DFT results

We ran HSE06 on near-interface oxygen vacancy in a-Al₂O₃/a-InGaZnO₄ (6.6 Å into the amorphous InGaZnO4 from interface 2) (remark: one site in one model; a metastable level; the glass itself may hold the carrier; includes a wider rearrangement of the stack; this method missed its lab check) and found that its transition level above valence band of amorphous InGaZnO4 (+1/0) is 2.25 eV.
When the isolated neutral Mn–Sr diatomic system (lowest electronic state found, relative to the separate atoms) is calculated with scalar-relativistic MP2 (remark: not checked against measurements; less sure, as one determinant describes the pair poorly), the interaction energy (2 Å apart) is 4.899 eV, the interaction energy (2.2 Å apart) is 3.693 eV, the interaction energy (2.4 Å apart) is 2.634 eV and the interaction energy (2.6 Å apart) is 1.738 eV.
When an ordered monolayer of the thiol C4H10S (R-SH → RS* + H*, R = butyl, H* on a surface anion) on clean (101) facet of anatase-phase TiO₂ is calculated with BEEF-vdW on rev-vdW-DF2 geometries (remark: not checked against measurements; a small difference, which magnifies errors; at one density or more, protons moved, so the layer isn't quite the equation's product), the reaction energy per added molecule (on going from 2.58 to 3.45 per nm², negative if favourable) is -0.1 eV and the reaction energy per added molecule (on going from 3.45 to 5.17 per nm², negative if favourable) is -0.5 eV.
We ran LAK on r²SCAN geometries on a Zn atom (neighbours O at 1.88, 1.89 and 1.93 Å; nearest metal Ga at 2.91 Å; 2.44 Å from the defect) at interstitial H (charge +1; as a hydroxyl; nearest metals Ga at 2.4 Å, Zn at 2.4 Å, Zn at 2.4 Å, Zn at 2.7 Å and Zn at 2.9 Å) in amorphous oxide of Ga and Zn in the atomic ratio 1:2 (remark: such values missed their lab check; a learned potential made the glass; includes a lasting rearrangement of the glass) and found that its quadrupole coupling C_Q of ⁶⁷Zn is 50.7 MHz and its field-gradient asymmetry η is 0.36.